First-principles data

At the DFT-PBEsol level, the (110) surface of cubic CuSe (copper(II) selenide) (F4̄3m, no. 216) (9.6 Å film) shows a WF of 5.66 eV.
At the DFT-PBE level, the (010) surface of AuCuSn8 (C222) (17.7 Å film) shows a WF of 3.99 eV.
At the DFT-r2SCAN level, the marcasite iron ditelluride (010) surface (Pnnm, no. 58) (12.5 Å film) (remark: doubtful) shows a WF of 4.88 eV.
At the DFT (LDA) level, a (001)-cut slab of AgCu (about 9 Å thick, with Ni for the outermost Ag) shows a WF of 4.69 eV.
At the DFT (LDA) level, the (112̄0) surface of breithauptite (nickel antimonide) (7.8 Å film) shows a WF of 4.88 eV.
According to DFT (LDA), the (010) surface of CoFe (Cmmm) (6.0 Å film) has a WF of 4.73 eV.
At the revPBE level, the B31 nickel monosilicide (001) surface (11.0 Å film) shows a WF of 4.30 eV. When NiSi (Pnma) is measured, the work function is 4.82 eV.
At the DFT-PBE level, the eta-AuSn₄ (001) surface (Ccce, no. 68) (6.6 Å film) shows a WF of 4.03 eV.
According to DFT-PBE, Si substituting for Ge in a sheet of Al2PbGeI2 (1 in 4) (remark: doubtful) has a WF of 3.99 eV.
According to DFT (LDA), the tetragonal TiZrCN (110) surface (P4/mmm, no. 123) (6.7 Å film) has a WF of 3.44 eV.
At the DFT-PBEsol level, the (010) surface of WNbO4 (Cmmm) (14.1 Å film) shows a WF of 4.91 eV.
According to DFT-PBE, the cubic YCu₂Er (110) surface (Fm3̄m, no. 225) (4.8 Å film) (remark: doubtful) has a WF of 3.00 eV.